Computed values

crystal & symmetry & functional & mean atomic volume [Å³/atom] \\
\hline
CuGeF6 & P-1 & DFT (PBEsol) & 12.0 \\